Calculated properties

compound	space group	case	method	remark	density of states within about 0.4 eV of the Fermi level [states/eV per atom]	spin polarisation near the Fermi level [%]	net spin moment of the cell [μB]	largest spin moment on one atom [μB]
B2 CoFe	Pm-3m	V substituting for Co, 1 in 16	DFT (r2SCAN)	doubtful	0.457	-35.90	72.84	3.101